r2SCAN+rVV10 predicts that Al2CuGe2As5 (C2, monoclinic) has an E_form of -0.25 eV atom⁻¹.

r2SCAN+rVV10 gives AlCa2NaSi2 (Ibam, orthorhombic) an E_form of -0.35 eV atom⁻¹.

r2SCAN predicts that LiSnAs (R3m) has an E_form of -0.37 eV atom⁻¹.

r2SCAN predicts that NaLi2Pd4H (I4mm) has an E_form of -0.24 eV atom⁻¹.

r2SCAN+D4 gives HfTiCl4 (Pmmn) an E_form of -1.85 eV atom⁻¹.

r2SCAN predicts that NbH (I-4m2, tetragonal) has an E_form of -0.26 eV atom⁻¹.

r2SCAN+rVV10 predicts that AlLa3O (Pm-3m, cubic) has an E_form of -1.49 eV atom⁻¹.

r2SCAN+rVV10 gives InBiCs2Br6 (R-3, rhombohedral) an E_form of -1.34 eV atom⁻¹.

r2SCAN predicts that ZnTi2N MAX phase has an E_form of -1.13 eV atom⁻¹.

optB86b-vdW gives cubic SnCsI3 (Pm-3m, cubic) an E_form of -0.96 eV atom⁻¹.

r2SCAN+rVV10 gives ordered Sr0.5Ca0.5Ga3 (Pmm2, orthorhombic) an E_form of -0.52 eV atom⁻¹.

r2SCAN+rVV10 predicts that CaGaBr (P-3m1) has an E_form of -1.39 eV atom⁻¹.

r2SCAN+rVV10 gives YLF (YLiF4) an E_form of -4.09 eV atom⁻¹.

r2SCAN gives VAgO3 (R3c, rhombohedral) an E_form of -1.76 eV atom⁻¹.

r2SCAN+U predicts that Li2CoF5 (C2/m) has an E_form of -2.66 eV atom⁻¹.

r2SCAN+rVV10 predicts that Ra2TlN (Cmcm) has an E_form of -0.40 eV atom⁻¹.

rev-vdW-DF2 predicts that BiSb2TeBr (R3m, rhombohedral) has an E_form of -0.25 eV atom⁻¹.

r2SCAN+rVV10 predicts that Cd3Se2Br2 (Pmc21, orthorhombic) has an E_form of -0.80 eV atom⁻¹.

r2SCAN predicts that Ga8Cu3Mo2 (I-43d, cubic) has an E_form of -0.20 eV atom⁻¹.

r2SCAN gives AlRhO3 (R3m) an E_form of -2.10 eV atom⁻¹.

r2SCAN gives Pt4Sn3Sb2Se3 (R3) an E_form of -0.60 eV atom⁻¹.

r2SCAN gives GaCuSr (P63/mmc, hexagonal) an E_form of -0.27 eV atom⁻¹.

r2SCAN+rVV10 gives AlBeF5 (P321, trigonal) an E_form of -3.73 eV atom⁻¹.

r2SCAN gives Pd3Si (R-3c, rhombohedral) an E_form of -0.51 eV atom⁻¹. Measurements on Pd3Si (Pnma) find a formation enthalpy of -253 kJ/mol (298 K).

r2SCAN predicts that LiBO2 (C2, monoclinic) has an E_form of -2.50 eV atom⁻¹. When LiBO2 (P21/c) is measured, the formation enthalpy is -246.7 kcal/mol (298 K).

r2SCAN gives w-BN (P63mc) an E_form of -1.30 eV atom⁻¹. Experimentally, it has a formation enthalpy of -262 kJ/mol (w-BN (wurtzitic), 298 K, derived from measured w-BN to h-BN transformation enthalpy, differential scanning calorimetry).

PBE gives orthorhombic Cu3Ge an E_form of 0.00 eV atom⁻¹.

r2SCAN+U gives alpha-GaF3 an E_form of -2.92 eV atom⁻¹. Experimentally, it has a formation enthalpy of -1163 kJ/mol (hexagonal).

r2SCAN predicts that Pd3NaH (Pm-3m, cubic) has an E_form of -0.13 eV atom⁻¹.

HSE06 gives AgLiF4 (C2/c, monoclinic) an E_form of -1.73 eV atom⁻¹.

r2SCAN gives CaNH (Pnma, orthorhombic) an E_form of -0.90 eV atom⁻¹.

r2SCAN+rVV10 gives PtLaH3 (Cmcm, orthorhombic) an E_form of -0.67 eV atom⁻¹.